With SOGGA, we obtain for the (110) surface plane of PdCu4Zn5 [P4/mmm] (thickness t = 8.3 Å) (remark: doubtful: the cells may differ in a second way, such as a distortion that only some of them made, so their differences needn't come from the stated change) a work function Φ of 4.69 eV.
With r2SCAN meta-GGA, we obtain for Pd2GeSi [P4mm] a DOS near EF (about ±0.2 eV) of 0.233 states/eV per atom and an average Fermi velocity of 7.748 10⁵ m/s.
Calculations on a neutral Na vacancy in CsNaC2 [Pbcm] (32-atom cell, from the pure elements) with DFT (PBEsol) yield a formation energy of 3.15 eV.
Calculations on the (100) surface plane of CaO2 [Pna2_1] (thickness t = 7.0 Å) with r2SCAN meta-GGA yield an EA of 1.30 eV.
Calculations on the (11-20) surface plane of Hf2ZnC [R-3m] (thickness t = 6.5 Å) with r2SCAN meta-GGA yield a mean NN distance of 2.320 Å, a z_max − z_min of the slab's atomic positions of 4.863 Å and a shortest interatomic contact of 2.109 Å.
With DFT-LDA, we obtain for a Sc-on-Zr substitution (Sc_Zr) (site 1 of 2) in ordered ZrPtSe3.5Te0.5 [P3m1] (1 out of 6) (remark: doubtful: it includes the strain energy of another functional's geometry) a substitution energy E_sub of -0.56 eV.
Calculations on Mo3Cu [Pm-3n] with DFT (PBEsol) yield a ν (Hill average) of 0.315, a speed of sound (longitudinal, polycrystalline) of 6.300 km/s, an isotropic aggregate VS of 3.272 km/s and a Debye temperature from elastic wave velocities of 449.2 K.
Calculations on the (010) surface plane of TaNbMoP3 [Cm] (thickness t = 6.5 Å) with DFT (PBEsol) yield a work function Φ of 4.29 eV.
With r2SCAN+SOC, we obtain for Ti2TaAl3 [Cmmm] a ΔEf of -0.40 eV per atom.
With DFT (PBEsol), we obtain for the (110) surface plane of Ti2WAl [P4/mmm] (thickness t = 9.1 Å) a computed band-gap energy of 0.00 eV.
With r2SCAN meta-GGA, we obtain for ordered AlAs0.25Sb0.75 [P3m1] a me* of 0.15 m0.
Calculations on Zr2Ni4GaSb [P-3m1] with r2SCAN meta-GGA yield a length of lattice vector a of 4.133 Å and a lattice parameter c of 8.176 Å.
With PET-MAD-S 1.6 (machine-learned potential), we obtain for the (110) surface plane of ordered InTe0.5S0.5 [Pmn2_1] (thickness t = 12.5 Å) a surface formation energy of 0.25 J m⁻².
Calculations on Y4BSeS2 [Cmmm] with HSEsol yield a DOS near EF (about ±0.4 eV) of 0.217 states/eV per atom, a shear modulus (VRH average) of 66.36 GPa, a VRH-averaged elastic modulus E of 160.9 GPa, a maximum phonon frequency at Γ (simulation cell) of 466.5 cm-1, an enthalpy of mixing ΔH_mix from the Cmmm end members Y4BSe3 and Y4BS3 of -22.01 meV atom⁻¹ and a ν (Hill average) of 0.212.
Calculations on a neutral S-on-Sn antisite in a sheet of NbSn2S6 (27-atom cell) with DFT-LDA (remark: doubtful) yield a work function Φ of 5.79 eV.
Calculations on ordered MgRh2Sn0.5Ge0.5 [P4/mmm] with HSE06 hybrid DFT yield a DOS near EF (about ±0.4 eV) of 0.306 states/eV per atom.